tetragonal Hg2CdZnS4 [I-42m]; r2SCAN meta-GGA; ω_max 308 cm⁻¹; highest zone-center longitudinal optical phonon frequency 302 cm⁻¹; phonon band centre 168 cm⁻¹; Debye temperature from the mean lattice vibrational frequency 323 K; maximum phonon gap 59 cm⁻¹; vibrational zero-point energy 31.3 meV/atom
tetragonal AgAlSiTe4 [I-4]; r2SCAN+rVV10 and r2SCAN; mean energy of the longitudinal polar phonons 29 meV